Simulation summary

With r²SCAN, we obtain for CuGePa (P63/mmc, no. 194) an elastic shear modulus of 78 GPa and an elastic modulus of 196 GPa. With r²SCAN, we obtain for MnPd2 (Immm, no. 71) a bulk modulus B of 151 GPa. With HSE, we obtain for BeLiP (P63mc, no. 186) an electron Fermi-surface complexity factor calculated with the HSE06 hybrid functional of 11.0, a HSE06 electron effective mass along the lightest direction of 0.30 m₀, a HSE06 electron effective mass along the heaviest direction of 3.09 m₀, a minimum vertical separation between the two lowest conduction bands near the CBM (HSE06) of 0.00 eV, an assured HSE06 conduction-band complexity factor of 8.4 and an assured m*_DOS,e (HSE06) of 1.96 m₀. With r2SCAN+rVV10, we obtain for BaPr2Se3 (P-3m1, no. 164) an atomic volume of 29.6 Å³ per atom. With r²SCAN, we obtain for the (001) surface plane of BeGeOs (P4/nmm, no. 129) a surface energy of 1.44 J/m^2. Calculations on InSe3TeTl3 (Cm, no. 8) with HSE yield a calculated minimum direct energy gap of 1.04 eV. With Boltzmann equation in the hybrid HSE06, we obtain for BeP2N4 (I-42d) (temperature: 300) an average κL at 300 K (HSE06, BTE) of 160.25 W m⁻¹ K⁻¹, a smallest principal value of the lattice thermal conductivity tensor at 300 K (HSE06) of 158.9 W m⁻¹ K⁻¹, a highest-to-lowest directional ratio of lattice thermal conductivity κl at 300 K obtained by solving the BTE with HSE06 of 1.03, an avg. phonon linewidth/frequency (300 K, BTE, HSE06) of 0.20 % and a proportion of lattice thermal conductivity due to interband phonon tunnelling at 300 K (Boltzmann transport, HSE06) of 0.00 %. With r²SCAN, we obtain for HoLiMgN4W (P21/c, no. 14) (remark: 4f moments left out) a net magnetic moment μ of 0.00 μB per atom. Calculations on CuSi2P3 (P31) with r2SCAN+rVV10 yield an elastic shear modulus of 65 GPa and an elastic modulus of 162 GPa. Calculations on Ag2HgGeTe2S2 (C2) with G0W0 from r2SCAN (with r2SCAN's spin-orbit coupling added) yield a calculated direct QP gap (G₀W₀+SOC) of 0.74 eV and a calculated energy difference between the lowest direct and fundamental quasiparticle gaps (G₀W₀ including spin–orbit coupling) of 0.00 eV. Calculations on CaCuGe3 (P2/m) with r²SCAN yield an atomic volume of 19.2 Å³ per atom. Calculations on TaNb2O3 (P4/mmm) with r²SCAN yield an atomic volume of 12.5 Å³ per atom. With rev-vdW-DF2, we obtain for Ag4Cl (Cmcm) a net magnetic moment μ of 0.00 μB per atom. Calculations on Heusler Ag2LiSn (Fm-3m, no. 225) with r2SCAN, from the Fermi surface yield a mean plasma frequency of 7.19 eV. With r²SCAN, we obtain for HfMg6N2 (P-3m1, no. 164) an elastic shear modulus of 41 GPa and an elastic modulus of 103 GPa. Calculations on the (001) surface plane of PS4Sc5 (I4/m, no. 87) with r²SCAN yield a work function φ of 2.81 eV.